Calculated properties

[r2SCAN+rVV10] OH-terminated α-cristobalite SiO2(101) bearing 4.9 single Si–OH groups per square nanometer, surface O atom (bonded to H and Si, and to Zr of the adsorbate; donating an H bond to O; 0.1 Å below the adsorbate-free surface's top heavy atom) beside intact adsorbed ZrCl4, coverage 0.61 per nm²: O–H bond length = 0.98 Å, O–Si bond length = 1.68 Å, O–Zr(ads) bond length = 2.33 Å, H···acceptor distance of the hydrogen bond donated to O = 2.07 Å